Al2InSc3N6 (P2/m, no. 10), neutral point defect v_N (next to 4 Al and 2 Sc), relative to the pure elements, supercell of 24 atoms | HSE06 hybrid DFT (remark: doubtful: it includes the strain energy of another functional's geometry) | defect formation energy 3.92 eV
Ga2SiTe (I-42d, no. 122) | DFT (PBEsol) | calculated widest gap near the Fermi level 0.754 eV | calculated gap between filled and empty levels 0.754 eV
Pt2CoZr (I4/mmm, no. 139), (100) slab, 7.8-Å-thick slab | r2SCAN meta-GGA | surface energy 2.34 J/m²
Co2Ag2Cu3 (Cm), Au substituting for Ag (next to 4 Ag, 5 Co and 3 Cu), 1 in 10 | HSE06 hybrid DFT | density of states within about 0.4 eV of the Fermi level 0.246 states/eV per atom